compound  system  theory  remark  Gibbs energy of the reactant complex relative to the separated reactants (25 °C) [kJ/mol]  Gibbs energy of the first intermediate relative to the separated reactants (adduct, 25 °C) [kJ/mol]  Gibbs energy of the second transition state relative to the separated reactants (3 H transfers, 25 °C) [kJ/mol]  Gibbs energy of the second intermediate relative to the separated reactants (adduct, 25 °C) [kJ/mol]  Gibbs energy of the third transition state relative to the separated reactants (Si-O forms, 25 °C) [kJ/mol]  Gibbs energy of the third intermediate relative to the separated reactants (adduct, 25 °C) [kJ/mol]
aqueous reaction Si(NH2)2F-NHSiH3 + H3PO4 + H3O⁺ (Si–N cleavage, silicon nitride cluster model)  3 further explicit waters, etchant at 1 mol/L, its parts already together, associative path  r2SCAN-D4/SMD//B3LYP-D4  this method missed its lab check  -12.4  -41.6  -46.6  -78.3  -29.3  -79.3